Calculated properties

* wurtzite GaN (P63mc), Mg on Ga's site next to a vacancy of Ga, net spin 0 μB at charge 0 and 1 μB at charge -1, in a metastable form at charge -1: HSE06 hybrid DFT (remark: a lower electronic state was found; such values missed their lab check) emission linewidth at 0 K for hole capture by the -1 charge state 0.49 eV
* cubic HfC (Fm-3m, #225), vacancy-mediated migration of Y, replacing hafnium, with a hafnium-site vacancy as its partner: PBEsol on r²SCAN geometries (remark: not checked against measurements) solute–vacancy binding enthalpy at 0 K (positive when the pair is bound) 0.81 eV
* Re/Rh(110) (single adatom): RPBE (remark: the same calculation in r2SCAN+rVV10 missed its lab check on barriers; the adatom is metastable, as it's lower once it enters or rearranges the surface; it may sink or react before it hops) adatom migration barrier for hopping in the most favourable direction 0.481 eV, activation energy for adatom hopping in the second easiest direction 2.007 eV, exchange-mechanism migration barrier of the adatom at the surface 0.449 eV
* InGaZnO4 (amorphous), O atom (bonded to 2 Ga and 1 Zn; to 2 Ga and 2 Zn without the defect; 2.62 Å from the defect) at an O vacancy (charge +2; the missing O was bonded to 1 In, 1 Ga and 2 Zn; nearest metals Zn at 2.2 Å, Zn at 2.4 Å, Ga at 2.5 Å, In at 2.6 Å and Ga at 3.5 Å): HSE06 on r²SCAN geometries (remark: such values missed their lab check; a learned potential made the glass) NQCC C_Q for ¹⁷O 3.53 MHz
* NbSi2 (P6222), interstitial Rh: PBEsol on r²SCAN geometries (remark: not checked against measurements) E_sol(Rh) vs. bulk Rh 2.03 eV
* alpha-Al2O3, F-Ca pair (F(O)–Ca(Al)), charge -1, spin 1/2, about C1 symmetry, nucleus: Al with 5 O at 1.83 to 2.03 Å, with the most spin: PBEsol on HSE06 geometries (remark: this charge is never the stable one) e²qQ/h of ²⁷Al -6.79 MHz, site spin magnetisation (Voronoi-cell integration) 0.285 electrons
* capacitor stack at 0 V (film: wurtzite AlN (0001), both electrodes: Ru (0001)), 8 cation planes thick, hcp Ru strained to fit the film, abrupt single-domain model, with 1 N added for each outermost cation at its top interface, polarized away from the top interface, at the interface that the polarization points away from: r²SCAN+rVV10 (remark: not checked against measurements) surface density of contacts between the film's N and the electrode's Ru 36.0 per nm², shortest contact distance between film N and electrode Ru atoms 1.93 Å, interatomic distance averaged over N(film)···Ru(electrode) contacts 2.00 Å
* hydrogenated a-SiCN containing 21 atom % H (Si46N32C26H28 supercell), reaction Si-N + H2 → Si-H + H-N of one molecule with one Si-N bond, for one typical Si–N bond of length 1.81 Å, Si bound to 3 N and 1 C, departing N bound to 3 Si, Si–N–Si angles of 113° and 121° to this bond: rev-vdW-DF2 on r²SCAN+rVV10 geometries (remark: the same calculation in r2SCAN+rVV10 missed its lab check on reaction energies; the glass is a bond-switching model; other bonds change too; this glass's gap and easiest reactions may be those of defects) energy of reaction from the separated gas molecule and glass, negative when energetically favored 1.23 eV